DFT results

amorphous InGaZnO4 of low density (5.53 g/cm³), Ga atom (bonded to 4 O; 3.21 Å from the defect) at an O vacancy (charge 0; the missing O was bonded to 2 In and 1 Ga; nearest metals In at 1.5 Å, In at 2.0 Å, Ga at 2.9 Å, Ga at 3.2 Å and In at 3.2 Å) by DFT-r2SCAN (remark: such values missed their lab check; a learned potential made the glass) → gallium-71 quadrupolar coupling C_Q -12.0 MHz, EFG asymmetry parameter η 0.41